otherwise H-passivated Si(001)-2×1 surface, reaction SiH2Cl2(g) → SiHCl2* + H* (dissociative adsorption; SiHCl2 goes to the Ge atom and H to the Si atom) at the two atoms of one dimer (bare Si and bare Ge), lateral cell area of 2.36 nm² by transition-state theory on HSE06-D3(BJ)//r2SCAN+rVV10 (remark: r2SCAN+rVV10 missed its lab check on barriers) => log10 of the rate constant of crossing the barrier in s⁻¹ (from the adsorbed state, 800 °C) 11.2, log10 of the rate constant of crossing the barrier in s⁻¹ (from the adsorbed state, 1000 °C) 11.3